Calculations on AlN (aluminum nitride) [P6̄m2] with rev-vdW-DF2 yield an elastic constant C33 of 38.46 GPa and an elastic constant C44 of 35.84 GPa.
With r²SCAN, we obtain for ordered Hf₀.₅Zr₀.₅GeO₄ [I4̄m2] a computed band gap of 4.9 eV.
With PBEsol, we obtain for ordered AlP₀.₅As₀.₅ [P4̄m2] a hole mass (harmonic mean over directions) of 0.290 m_e, a shear modulus (Hill average) of 42.45 GPa, a Young's modulus (Hill average) of 108.1 GPa, an elastic constant C11 of 144.8 GPa and an elastic constant C12 of 33.64 GPa.
Calculations on ordered CdSe₀.₇₅Te₀.₂₅ [Cm] (+1.12% shear strain between [010] and [100]) with r²SCAN yield an electron effective mass of 0.09 electron masses.